Simulation summary

- amorphous InGaZnO4 of low density (5.53 g/cm³), O atom (bonded to 1 In, 1 Ga and 1 Zn; 3.48 Å from the defect) at interstitial H (charge -1; as a hydroxyl; nearest metals Ga at 2.4 Å, Zn at 2.5 Å, Zn at 2.5 Å, Zn at 2.9 Å and Ga at 3.1 Å): HSE06 on r²SCAN geometries (remark: such values missed their lab check; a learned potential made the glass; it may ionize in a larger cell; metals trap two of the electrons, and in HSE06 such forms are almost never as stable as charge +1; includes a lasting rearrangement of the glass) ¹⁷O quadrupolar coupling constant C_Q 5.23 MHz